First-principles data

w-aluminium nitride, vacancy-Si pair (Va_N–Si_Al), charge state -1, total spin 1/2, point group approx. Cs | HSE06 | net unpaired spin on all aluminum atoms combined: 0.64 electrons | net unpaired spin on all nitrogen atoms combined: 0.28 electrons | net unpaired spin on all silicon atoms combined: 0.08 electrons
α-aluminum(III) oxide, Mo in an interstitial position, Q = +2, S = 1, ~S6 | PBEsol on HSE06 geometries | net unpaired spin on all aluminum atoms combined: 0.06 electrons | net unpaired spin on all molybdenum atoms combined: 1.46 electrons | net unpaired spin on all oxygen atoms combined: 0.49 electrons